Simulation summary

compound	system	theory	remark	result
clean Cu(111)	ordered monolayer of the amine C4H11N (R-NH2 → RNH2*, R = butyl)	r2SCAN+rVV10 on rev-vdW-DF2 geometries	not checked against measurements; a small difference, which magnifies errors	grafting energy per additional molecule between grafting densities of 3.64 and 4.55 nm⁻² (negative = favourable) -0.6 eV
clean Mo(110)	inhibitor layer of diethyl disulfide (bound by Et2S2 → 2 C2H5S*), surface cell area 1.54 nm²	optB88-vdW//r2SCAN+rVV10	r2SCAN+rVV10 missed its lab check on layers' densities and losses	reaction energy per additional molecule on increasing the coverage from 0 to 0.7 nm⁻² -5.26 eV; reaction energy per additional molecule on increasing the coverage from 0.7 to 1.3 nm⁻² -5.24 eV; reaction energy per additional molecule on increasing the coverage from 1.3 to 2 nm⁻² -5.13 eV; reaction energy per additional molecule on increasing the coverage from 2 to 2.6 nm⁻² -4.29 eV; reaction energy per additional molecule on increasing the coverage from 2.6 to 3.3 nm⁻² -2.96 eV
(101)-oriented α-cristobalite SiO2 with 4.9 × 10¹⁴ single ≡Si-OH groups per cm²	ordered monolayer of the silanetriol C2H8O3Si (O-H* + R-Si(OH)3 → O-Si(OH)2R* + H2O, R = ethyl)	r2SCAN+rVV10 on rev-vdW-DF2 geometries	not checked against measurements; the silanes aren't cross-linked; a small difference, which magnifies errors	grafting energy per additional molecule between grafting densities of 2.45 and 4.90 nm⁻² (negative = favourable) -0.7 eV
clean W(110)	ordered monolayer of the thiol C12H23F3S (R-SH → RS* + ½ H2, R = 12,12,12-trifluorododecyl)	rev-vdW-DF2	not checked against measurements; a small difference, which magnifies errors	grafting energy per additional molecule between grafting densities of 3.54 and 4.04 nm⁻² (negative = favourable) -3.3 eV; grafting energy per additional molecule between grafting densities of 4.04 and 4.72 nm⁻² (negative = favourable) -3.2 eV